Computed values

When a two-dimensional structure of SnCdSSe (+0.8% in-plane biaxial strain) is calculated with SCAN, the calculated minimum direct band gap is 0.964 eV.

When Mg₃Zn₅O₈ (P3m1, #156) ((112̄0) plane strained biaxially by +2%, remaining dimensions unchanged) is calculated with PBE+D3(BJ), the m_e* is 0.25 m_e.

We ran DFT-PBEsol on Lu₂Pt₈GaSb (R3m, #160) (at 20 GPa) and found that its V/N is 16.1 Å³ per atom.

When Ruddlesden-Popper Ba2SnO4 (I4/mmm) (-2.4% biaxial strain in the (001) plane) is calculated with rigid-ion Morse (force field), the strain energy E_s is 13.90 meV atom⁻¹ and the half-trace of the in-plane stress tensor (compression negative) is -6.005 GPa.

When NiAgAl₃ (P3m1, #156) is calculated with SevenNet-l3i5 (machine-learned potential), the ΔH_f is -0.32 eV atom⁻¹.

When MoGeSi (Pnma, #62) (biaxially strained by +1.2% in the (001) plane) is calculated with PET-MAD-S 1.6 (machine-learned potential), the strain energy E_s is 5.627 meV atom⁻¹ and the half-trace of the in-plane stress tensor (compression negative) is 4.934 GPa.

When In₂PAs (P4̄m2, #115) (biaxially strained by +3% in the (001) plane) is calculated with PET-OMAD-S (machine-learned potential), the V/N is 27.4 Å³ per atom.

We ran DFT-r2SCAN on MgZnO₂ (R3m, #160) ((0001) plane strained biaxially by +2.4%, remaining dimensions unchanged) and found that its strain energy E_s is 13.30 meV atom⁻¹ and its half-trace of the in-plane stress tensor (compression negative) is 7.161 GPa.